compound, symmetry, functional, result
orthorhombic Sr2AlGe, Amm2, r2SCAN, field gradient Vzz (Al) -0.92 ×10²¹ V/m²; field gradient's asymmetry (Al) 0.22; quadrupole coupling size (Al) 3.25 MHz; highest NQR line (Al) 0.966 MHz; field gradient Vzz (Ge) -2.15 ×10²¹ V/m²; field gradient's asymmetry (Ge) 0.87
AgIn2GaSn, P4/nmm, r2SCAN, mean Bader charge (Ag) -0.26 e; mean Bader charge (In) 0.18 e; mean Bader charge (Ga) -0.02 e; mean Bader charge (Sn) -0.08 e
orthorhombic ScRh5, Cmmm, r2SCAN, plasma frequency 4.91 eV; rms Fermi velocity 3.54 ×10⁵ m/s; resistivity times mean free path 7.84 ×10⁻¹⁶ Ω m²; lowest plasma frequency 3.70 eV; highest plasma frequency 5.45 eV; resistivity times mean free path along best axis 6.56 ×10⁻¹⁶ Ω m²
orthorhombic Y2Ga3Sn, Pmm2, r2SCAN, volume 22.1 Å³ per atom
monoclinic Rb2LaNdS4, P2/m, r2SCAN+rVV10, hole mass (along a) 0.88 m_e; hole mass (along b) 0.91 m_e; hole mass (normal to the ab plane) 4.0 m_e
tetragonal ScAgSb2, P4/nmm, r2SCAN, bulk modulus 72 GPa
orthorhombic LaMg2Al10, Fmmm, r2SCAN, nearest neighbours (Al–Al) 2.68 Å; nearest neighbours (Mg–Mg) 2.76 Å; nearest neighbours (La–Al) 3.36 Å
VF3·2H2O, P21/c, r2SCAN+U+rVV10, elastic constant (C11) 39.8 GPa; elastic constant (C12) 16.6 GPa; elastic constant (C13) 24.6 GPa; elastic constant (C22) 69.3 GPa; elastic constant (C23) 7.6 GPa; elastic constant (C33) 85.6 GPa
orthorhombic EuYNi2Ge4, Amm2, r2SCAN, states at the Fermi level per eV per atom of its element (Eu 5d) 0.35; states at the Fermi level per eV per atom of its element (Eu 4f) 1.08; states at the Fermi level per eV per atom of its element (Y 4d) 0.46; states at the Fermi level per eV per atom of its element (Ni 3d) 0.49; states at the Fermi level per eV per atom of its element (Ge 4s) 0.053; states at the Fermi level per eV per atom of its element (Ge 4p) 0.24
tetragonal Ba6Fe25S27, P-4m2, r2SCAN, "electrons per atom (filled shells, Ba 5p) 6.0; band centre from the valence band top (filled shells, Ba 5p) -13.97 eV; electrons per atom (filled shells, Fe 3d) 6.6; band centre from the valence band top (filled shells, Fe 3d) -3.20 eV; electrons per atom (filled shells, S 3p) 5.0; band centre from the valence band top (filled shells, S 3p) -4.55 eV"
tetragonal Sc5Ni2Bi, I4/mcm, r2SCAN, hydrostatic bulk modulus 61.2 GPa
rhombohedral Ca3MgMnO6, R-3c, r2SCAN+U, electron effective mass 4.70 electron masses